Within LDA, Hf2Ti2BiSb (I4mm) is found to have an average DOS within approximately ±0.2 eV of the Fermi level of 0.579 states/eV per atom. CoRhSr2N (P4/mmm) was studied in MS0 (remark: doubtful: the cell isn't fully relaxed), where its average DOS within approximately ±0.2 eV of the Fermi level equals 0.501 states/eV per atom, its spin polarisation of the electronic states near the Fermi level equals -15.98 % and its maximum atom-resolved spin moment equals 2.072 μ_B. Within HSE12s, CuIr6Fe (P4/mmm) (-3.6% uniaxial strain along [110]) is found to have an average DOS within approximately ±0.2 eV of the Fermi level of 0.642 states/eV per atom, a spin polarisation of the electronic states near the Fermi level of -30.76 % and a maximum atom-resolved spin moment of 3.817 μ_B. PtTi (R-3m) was studied in LAK, where its average DOS within approximately ±0.2 eV of the Fermi level equals 1.225 states/eV per atom and its average Fermi velocity equals 3.281 10⁵ m/s. Within PBEsol, MoCrO6 (P4/mmm) (at 2.5 GPa) is found to have an average DOS within approximately ±0.2 eV of the Fermi level of 0.479 states/eV per atom. Nb4Al3 (I4/mmm) was studied in PBEsol, where its average DOS within approximately ±0.2 eV of the Fermi level equals 0.963 states/eV per atom. TiCu2Al5 (I4/mmm) was studied in r2SCAN+rVV10, where its average DOS within approximately ±0.2 eV of the Fermi level equals 0.331 states/eV per atom. Within PBEsol, AlCo2AgTe4 (I-42m) (remark: not the ground state; doubtful) is found to have an average DOS within approximately ±0.2 eV of the Fermi level of 0.871 states/eV per atom. MoSTe (R-3m) was studied in rev-vdW-DF2, where its average DOS within approximately ±0.2 eV of the Fermi level equals 0.289 states/eV per atom. Sn3GaAg2Ca2 (Cm) (at 0.5 GPa) was studied in PBEsol, where its average DOS within approximately ±0.2 eV of the Fermi level equals 0.379 states/eV per atom. FeIr4Zn2Sn (P4/mmm) was studied in v2-sregTM, where its average DOS within approximately ±0.2 eV of the Fermi level equals 0.201 states/eV per atom, its spin polarisation of the electronic states near the Fermi level equals 31.89 % and its maximum atom-resolved spin moment equals 3.229 μ_B. Within PBEsol, FeMn3Hf2 (R-3m) (+2.25% biaxial strain in the (10-10) plane) (remark: doubtful: the average over energy may be far from the value at the Fermi level itself, and can even change the other way) is found to have an average DOS within approximately ±0.2 eV of the Fermi level of 0.962 states/eV per atom. Within PBEsol, Pt4CoMn3 (C2/m) (remark: not the ground state) is found to have an average DOS within approximately ±0.2 eV of the Fermi level of 0.930 states/eV per atom, a spin polarisation of the electronic states near the Fermi level of 27.45 % and a maximum atom-resolved spin moment of 3.534 μ_B. Within r²SCAN, Ta4Mo3 (C2/m) is found to have an average DOS within approximately ±0.2 eV of the Fermi level of 0.690 states/eV per atom. Within LDA, CoLa2MgC (P4/mmm) (at 8 GPa) is found to have an average DOS within approximately ±0.2 eV of the Fermi level of 0.684 states/eV per atom. Within r²SCAN, GaZnCuIr (I-4m2) (+2.4% biaxial strain in the (001) plane, other dimensions held) is found to have an average DOS within approximately ±0.2 eV of the Fermi level of 0.323 states/eV per atom, an average Fermi velocity of 7.293 10⁵ m/s, a strain energy of 16.92 meV per atom and an average of the two in-plane principal stresses (tension taken as positive) of 7.981 GPa. SmYCo (Immm) was studied in SOGGA (remark: doubtful), where its average DOS within approximately ±0.2 eV of the Fermi level equals 3.676 states/eV per atom, its spin polarisation of the electronic states near the Fermi level equals 78.40 % and its maximum atom-resolved spin moment equals 5.535 μ_B. Within HSE06, ZnPdSrAsSb (P4/nmm) is found to have an average DOS within approximately ±0.2 eV of the Fermi level of 0.430 states/eV per atom. Within r²SCAN, Mo5W4Nb (P4/mmm) (+2% uniaxial strain along [001]) is found to have an average DOS within approximately ±0.2 eV of the Fermi level of 0.573 states/eV per atom and an applied uniaxial stress (σ > 0 for tension) of 8.073 GPa. Hf3STe5 (P3m1) was studied in v2-sregTM, where its average DOS within approximately ±0.2 eV of the Fermi level equals 0.226 states/eV per atom. Within r2SCAN+rVV10, Yb3PbC (Pm-3m) is found to have an average DOS within approximately ±0.2 eV of the Fermi level of 1.397 states/eV per atom. RuCaC (P4/nmm) (at 1.5 GPa) was studied in AM05, where its average DOS within approximately ±0.2 eV of the Fermi level equals 0.474 states/eV per atom. CrTi4N4 (I4/m) (+3.6% biaxial strain in the (001) plane, other dimensions held) was studied in HISS, where its average DOS within approximately ±0.2 eV of the Fermi level equals 0.289 states/eV per atom, its spin polarisation of the electronic states near the Fermi level equals 13.09 %, its maximum atom-resolved spin moment equals 3.038 μ_B, its strain energy equals 39.53 meV per atom and its average of the two in-plane principal stresses (tension taken as positive) equals 15.67 GPa. Sn2AlAu4Ag (Pmm2) (on the lattice of AgAu4InSn2) was studied in PBEsol, where its average DOS within approximately ±0.2 eV of the Fermi level equals 0.307 states/eV per atom.